Computed values

Crystal; Symmetry; Method; Result
ScCu₁₂; I4/mmm, tetragonal; r2SCAN; "Cu–Cu nearest-neighbor distance 2.37 Å; nearest-neighbour Sc–Cu distance 2.93 Å"
V₂Ni₅Ru; Pbam, orthorhombic; r2SCAN; "nearest-neighbour V–Ni distance 2.47 Å; Ni–Ni nearest-neighbor distance 2.48 Å; nearest-neighbour V–Ru distance 2.49 Å"